1. RuTi₂ in I4/mmm: DFT (PBEsol) atomic volume 14.8 Å³/atom
2. RhLuF₈ in Cccm: DFT (r2SCAN) atomic volume 14.8 Å³/atom
3. NbKrBr5 in P-1, no spin: r2SCAN+rVV10 E_f -0.88 eV atom⁻¹
4. Pt₄La₃Ge₄ in Immm: DFT (r2SCAN) atomic volume 21.4 Å³/atom